Calculated properties

When a freestanding sheet of nickelous oxide (on the lattice of SnO) is calculated with HSE06 hybrid DFT, the largest on-site spin moment is 0.000 Bohr magnetons.
When Al4Se3S in P3m1 is calculated with DFT-LDA, the computed direct band gap is 2.088 eV.
When ordered AlP0.5As0.5 in P-4m2, no. 115 (+3.6% shear strain between [100] and [001]) is calculated with GFN1-xTB (tight binding) (remark: without LO-TO splitting), the highest-frequency Γ mode without LO–TO splitting is 391 cm^-1.
When Zn3SeTe2 in P3m1, no. 156 is calculated with DFT (PBEsol), the volume per atom is 26 Å^3/atom.
When Ga4N3As in P3m1 is calculated with PBEsol+SOC, the density of electronic states g(E) within roughly 0.2 eV on either side of the Fermi level is 0.110 states/eV per atom.
When SnMoS4 in P-6m2, no. 187 (+2.4% biaxial strain in the (0001) plane) is calculated with rev-vdW-DF2, the mean in-plane stress σ∥ (positive = tensile) is 4.941 GPa.
We ran DFT (PBEsol) on Ta2TiW2C5 in C2/m, no. 12 and found that its volume per atom is 10 Å^3/atom.
When a freestanding sheet of hafnium(IV) telluride is calculated with DFT (PBE) (remark: without LO-TO splitting), the highest-frequency Γ mode without LO–TO splitting is 176 cm^-1.
When phenacite-type trigermanium tetranitride (+2% biaxial strain in the (0001) plane, other dimensions held) is calculated with r²SCAN+D3(BJ), the E_strain is 14.38 meV per atom and the mean in-plane stress σ∥ (positive = tensile) is 9.052 GPa.
We ran r2SCAN meta-GGA on SnSi5C6 in C2, no. 5 and found that its volume per atom is 11 Å^3/atom.
We ran DFT (PBEsol) on NbTaMo2Si4 in Pmmm and found that its mass per unit volume is 8.128 g/cm³, its mean nearest-neighbor separation is 2.544 angstrom, its lattice parameter a is 3.361 angstrom, its b-axis lattice constant is 4.566 angstrom, its c lattice constant is 7.697 angstrom and its average Mo-site bond length (12 nearest neighbors) is 2.791 angstrom.
When TaNbO5 in Pmm2, no. 25 (+1% biaxial strain in the (100) plane) is calculated with DFT (PBE), the longest Nb bond length in the first coordination shell is 2.254 angstrom and the strain perpendicular to the (100) plane is -0.726 %.